{"formula": "CsGeBiI6", "sg": "P312", "xc": "GGA-PBEsol", "bulk modulus [GPa]": 9}
{"formula": "In2Ga3AlAs6", "sg": "C222", "case": "ε_biax = +3% in the (001) plane", "xc": "PET-MAD-S 1.6 (machine-learned potential)", "energy relative to the unstrained structure [meV atom⁻¹]": 12.00, "mean in-plane stress (negative in compression) [GPa]": 2.560}
{"formula": "TiNbCu4Al2", "sg": "P4/mmm", "case": "+1% biaxial strain in the (001) plane", "xc": "PBEsol+DMFT", "largest long-lived d-shell local moment in the paramagnetic state [μ_B]": 0.479, "maximum short-time (τ = 0) d-shell moment [μ_B]": 1.768, "quasiparticle mass enhancement 1/Z": 1.313}
{"formula": "HfMnAu6", "sg": "C2/m", "xc": "GGA-PBEsol", "N(E) within ~0.2 eV of EF [states/eV per atom]": 0.407, "spin polarization near the Fermi level [%]": -14.00, "largest local spin magnetic moment μ_spin [μ_B]": 4.119}
{"formula": "RbB3S5", "sg": "P1", "xc": "HSE", "computed band-gap energy [eV]": 3.6}
{"formula": "CsRb3Gd4Se8", "sg": "R-3m", "xc": "MACE-MPA-0 (machine-learned potential)", "enthalpy of formation [eV/atom]": -1.8}
{"formula": "FeMn3Ni3", "sg": "R3m", "xc": "PET-OMat-S (machine-learned potential)", "bulk modulus [GPa]": 151}
{"formula": "NaCdF3", "sg": "R3c", "xc": "GGA-PBEsol", "enthalpy of formation [eV/atom]": -2.4}
{"formula": "NaAlS2", "sg": "R-3m", "xc": "PBEsol+U", "computed band-gap energy [eV]": 1.0}
{"formula": "PuTl3", "sg": "Pm-3m", "case": "+3% biaxial strain in the (111) plane", "xc": "LDA", "net magnetization [μB per atom]": 0.0}
{"formula": "Ir7Cd", "sg": "Fm-3m", "xc": "r²SCAN", "computed band-gap energy [eV]": 0.0}
{"formula": "LiNaBi2Se4", "sg": "P2/m", "xc": "GGA-PBEsol", "θD from the mean sound velocity [K]": 215.1}